Calculated properties

TaMoO4 (Cmmm) was studied in r²SCAN, where its theoretical bandgap equals 0.00 eV.
Within DFT-LDA, Ag2PO4 (Fddd) is found to have an average DOS within approximately ±0.4 eV of the Fermi level of 0.340 states/eV per atom.
Within PET-MAD-S 1.6 (machine-learned potential), Ti6RuCu5 (Cmm2) is found to have a B0 of 128 GPa.
Nb substituting for Ta in Ta2V3Ni (R-3m) (1 in 8) was studied in HISS, where its average DOS within approximately ±0.4 eV of the Fermi level equals 0.776 states/eV per atom.
Within mBEEF, Ge substituting for V in B2 VRu (Pm-3m) (12.5% Ge) is found to have an average DOS within approximately ±0.4 eV of the Fermi level of 1.241 states/eV per atom.
Within SCAN+rVV10, VCuAl (001) (P4/nmm) (8.4-Å-thick slab) is found to have an average DOS within approximately ±0.2 eV of the Fermi level of 0.563 states/eV per atom.
Within HSE, CdZn2STe2 (Imm2) is found to have a unit cell dimension a of 4.254 Å, a b-axis lattice constant of 4.309 Å, a c of 18.14 Å, a density of 5.299 g cm⁻³, an average nearest-neighbor distance of 2.565 Å and a shortest nearest-neighbor distance of 2.441 Å.
The point defect Sn_As in ScAsO3 (R3m) (1-in-7 replacement) was studied in GGA-PBEsol (remark: doubtful: two programs disagree under PBEsol), where its maximum local spin moment equals 0.361 μB.
The neutral point defect V_Zr (site 2 of 2) in HfZr6In (P-6m2) (supercell of 24 atoms) was studied in r²SCAN, where its mean radial shift ⟨Δr⟩ of the defect's first neighbours (negative if inward) equals -0.005 Å and its maximum host-atom displacement Δr_max equals 0.090 Å.
Within GGA-PBEsol, Ca2RuGa3 (10-10) (P6_3/mmc) (9.5-Å-thick slab) is found to have a surface energy of 0.93 J/m^2.
Ag2Rh2Pt5 (Imm2) was studied in PET-OMAD-S (machine-learned potential), where its atomic volume equals 14.9 Å^3/atom.
The point defect Ge_Al (site 2 of 4) in InGa3Al4P8 (R3m) (1-in-12 replacement) was studied in r²SCAN, where its unit cell dimension a equals 3.912 Å, its c equals 76.32 Å, its avg. dopant–NN distance (4 neighbors) equals 2.413 Å and its relative variation of the volume per atom equals 0.110 %.
The (010) surface of Be2ZnSe3 (Cc) (16.9 Å film) was studied in r²SCAN, where its surface energy equals 0.49 J/m^2.
Within r2SCAN+SOC, the neutral point defect V_Ru (11-fold site) in ScRu6P4 (P-6m2) (33-atom simulation cell, with respect to the elemental phases) is found to have an E_form of 1.48 eV.
The neutral point defect V_Lu (next to 6 Se) in Lu4Se3S (Pm-3m) (supercell of 32 atoms) was studied in BEEF-vdW, where its average DOS within approximately ±0.4 eV of the Fermi level equals 0.433 states/eV per atom.
A neutral Ni vacancy in CaNi2Ga2 (I4/mmm) (25-atom cell) was studied in r²SCAN, where its average DOS within approximately ±0.4 eV of the Fermi level equals 0.566 states/eV per atom.
Within r²SCAN, the (11-20) surface of BaPdAs (P-6m2) (10.8 Å film) is found to have an E_vac − EF of 3.31 eV.
Sc4Mn4SiGe3 (Pm) was studied in GGA-PBEsol (remark: not the ground state), where its net magnetic moment μ equals 0.62 Bohr magnetons per atom.
The (11-20) surface of CdCo2F6 (P-31m) (10.3 Å film) was studied in HISS, where its net magnetic moment μ equals 0.67 Bohr magnetons per atom.
Bi substituting for Si (next to 6 Ti) in WTi5C4Si2 (P3m1) (1 in 8) was studied in HSE, where its average DOS within approximately ±0.4 eV of the Fermi level equals 0.233 states/eV per atom.
The point defect Fe_Cu in stannite Cu2ZnGeSe4 (I-42m) (1-in-8 replacement) was studied in r²SCAN (remark: doubtful: the moment doesn't fit the electron count, so bands are partly filled on this k-mesh), where its net spin magnetisation per cell equals 3.37 μB and its maximum local spin moment equals 3.115 μB.
The point defect Pt_Cu (site 4 of 4) in Ag3Cu2 (P4mm) (1-in-16 replacement) was studied in DFT-LDA, where its average DOS within approximately ±0.4 eV of the Fermi level equals 0.284 states/eV per atom.
Within r2SCAN+D3(BJ)-ATM, MgY2 (Cmcm) is found to have an atomic volume of 29.0 Å^3/atom.
Within r²SCAN, WMo2AlN4 (11-20) (P3m1) (7.4-Å-thick slab) (remark: doubtful: a missing or small moment may come from starting with too little spin, or none) is found to have an average DOS within approximately ±0.2 eV of the Fermi level of 0.294 states/eV per atom.